At the r²SCAN+rVV10 level, the band of the bend of OH bonded to Si and Sn (one mode per cell) at the reacting site after the step Sn-O-H* + HfCl4 → Sn-O-HfCl3* + HCl (earlier: SnCl4 binds at O-H and loses Cl as HCl, then H2O replaces the grafted group's Cl with OH, releasing HCl (three times)) on α-cristobalite SiO2(101) with 4.9 single silanols per nm² (1.6 nm² cell) (remark: such values missed their lab check in r2SCAN+rVV10; the product may have lower forms) shows a harmonic wavenumber of 1138 1/cm and a harmonic wavenumber with deuterium substituted for hydrogen of 878 1/cm.